DFT results

TiNbRh4Al2 (Pmm2)
functional: GGA-PBEsol
ΔH$_f$: -0.63 eV/atom

MoIr2 (Cmcm)
functional: GGA-PBEsol
ΔH$_f$: -0.32 eV/atom

LiAgTe (#216)
functional: RPA@r2SCAN
remark: doubtful: it includes the strain energy of another functional's geometry
ΔH$_f$: -0.60 eV/atom

BGa3Al4N8 (P3m1)
functional: rSCAN
remark: doubtful: it includes the strain energy of another functional's geometry
ΔH$_f$: -1.06 eV/atom

ScAgCuSn (#216)
functional: vdW-DF-cx
remark: doubtful: it includes the strain energy of another functional's geometry
ΔH$_f$: -0.31 eV/atom

BaAg$_5$ (#216)
functional: BLYP
ΔH$_f$: -0.22 eV/atom

ZrTa2Hf3 (P4/mmm)
functional: HSE
ΔH$_f$: 0.24 eV/atom

BaSrTiSeS$_3$ (#4)
functional: HSE
ΔH$_f$: -1.96 eV/atom

Li$_3$CaRu$_2$Ga$_6$ (#160)
functional: r²SCAN
ΔH$_f$: -0.36 eV/atom

AgGa$_2$Al$_5$ (#69)
functional: HSE
ΔH$_f$: 0.05 eV/atom

TaTiSi2P2 (P4mm)
functional: PET-OMAD-S (machine-learned potential)
ΔH$_f$: -0.78 eV/atom

HfVS$_4$ (#10)
functional: rVV10
ΔH$_f$: -1.28 eV/atom